Simulation summary

| formula | symmetry | case | theory | bulk modulus K [GPa] |
|---|---|---|---|---|
| TiNbMo5 | #42 | - | MACE-MPA-0 (machine-learned potential) | 251 |
| Pd6CoSi7 | P4/mmm | - | PET-OMat-S (machine-learned potential) | 165 |
| Nb3Ti2Mo2 | #166 | - | PET-OMAD-S (machine-learned potential) | 153 |
| Ru6Cd5P | #71 | - | PET-OMat-S (machine-learned potential) | 130 |
| Ca2Mg2SiGe | Pmc21 | - | MACE-MPA-0 (machine-learned potential) | 51 |
| ordered In0.5Ga0.5P0.25Sb0.75 | #115 | in the unit cell of In2Al2PSb3 | DFT (PBEsol) | 49 |
| TaRuFeAl | #216 | - | optB88-vdW | 231 |
| Li7Ag2 | #162 | - | MACE-MPA-0 (machine-learned potential) | 26 |